Simulation summary

[PBEsol] CoCu₂ (P2/m): density of states within about 0.2 eV of the Fermi energy = 0.818 states/eV per atom, near-EF spin polarization = -59.87 %, largest atomic spin magnetic moment = 1.613 μ_B
[LDA] CuScZr₄ (P4/mmm): density of states within about 0.2 eV of the Fermi energy = 1.226 states/eV per atom
[HISS+SOC] IrMgO₆Zn₂ (R3), neutral Li in an interstitial position (Liᵢ), periodic cell with 40 atoms: density of states within about 0.4 eV of the Fermi energy = 0.212 states/eV per atom
[r2SCAN] As₂CrMo (1 1 0) surface (Pmc2₁), slab thickness = 14.5 Å (remark: doubtful: it includes the strain energy of another functional's geometry): surface energy σ = 0.66 J/m2
[r2SCAN] Nb₃Se₄ (0001) surface (P6₃/m), slab thickness = 6.9 Å: surface energy σ = 1.01 J/m2
[PBEsol] Ru₄Sc₃V (P4/mmm): heat of formation = -0.47 eV per atom
[HSE06] Sc2TiO5 (Cmcm), (001) surface, 10.0 Å film: computed direct band gap = 5.459 eV
[r2SCAN+D3(BJ)-ATM] CHf₃Sb (Cmcm), B-for-C substitution (B_{C}), 1 out of 6: density of states within about 0.4 eV of the Fermi energy = 0.395 states/eV per atom
[r2SCAN] Pb₅Se₂Sn₂Te₅ (Cm), Sb-for-Pb substitution (Sb_{Pb}) (site 5 of 5), 1 out of 15: substitutional energy = 1.67 eV
[r2SCAN-L] Cd2Zn2Se3Te (Pm): computed largest gap near EF = 0.730 eV, computed HOMO-LUMO energy gap ΔEHL = 0.730 eV
[r2SCAN+SOC] Hf₂Zn (1 0 0) surface (I4/mmm), slab thickness = 8.0 Å: vacuum work function = 3.63 eV
[HISS] Cs₂Se₄TlV (I-42m): computed VBM–CBM gap = 2.92 eV
[HSE06] β-F₆Na₂Th (10-10) surface, slab thickness = 10.4 Å: avg. NN distance rNN = 2.270 Å, slab thickness d between the centres of the outermost atoms = 8.775 Å, smallest interatomic separation = 2.214 Å
[r2SCAN] Ba₄BiOSb (I4mm), Te-for-Sb substitution (Te_{Sb}), 1 out of 5: lattice parameter along the a axis = 5.254 Å, cell parameter along the c axis = 18.88 Å, average nearest-neighbor distance at the 9-coordinate dopant site = 3.725 Å, lattice volume change on a per-atom basis = -0.388 %
[r2SCAN] TaNi4Ga (C2/m): lattice parameter along the a axis = 4.371 Å, lattice parameter b = 7.817 Å, cell parameter along the c axis = 4.371 Å, density ρ = 11.12 g cm⁻³, avg. NN distance rNN = 2.538 Å, β (conventional cell) = 103.8 degrees
[HSE12s] CoIr₄Si₃Y₂ (P-4m2): density of states within about 0.4 eV of the Fermi energy = 0.406 states/eV per atom, near-EF spin polarization = -5.01 %, largest atomic spin magnetic moment = 2.290 μ_B
[HSE06] Sc6Au5Ga (Cmmm), (010) surface, 7.1 Å film: vacuum work function = 3.73 eV
[HSE12s] Mg₃Rh₄Ti (P4/mmm), Pd-for-Rh substitution (Pd_{Rh}), 1 out of 16: density of states within about 0.4 eV of the Fermi energy = 0.286 states/eV per atom
[HISS] AlNaSe₂ (1 0 0) surface (I4/mcm), slab thickness = 15.1 Å (remark: doubtful: it includes the strain energy of another functional's geometry): surface energy σ = 0.17 J/m2
[HSE06] HInKSb (R3m), neutral K vacancy defect (Vac_{K}), periodic cell with 52 atoms: computed largest gap near EF = 1.421 eV, computed HOMO-LUMO energy gap ΔEHL = 0.000 eV
[HSE06] As₄Co₃P₄Rh (P1): volume = 14.3 A^3/atom
[r2SCAN] Ti6CrGa5 (Immm), (001) surface, 18.0 Å film: density of states within about 0.2 eV of the Fermi energy = 0.901 states/eV per atom
[r2SCAN+D3(BJ)] Hf2ZrSnS8 (C2/m): mean interlayer d-spacing = 5.901 Å
[HSE06] In4GaN5 (Imm2), (100) surface, 5.2 Å film: avg. NN distance rNN = 2.006 Å, slab thickness d between the centres of the outermost atoms = 3.617 Å, smallest interatomic separation = 1.845 Å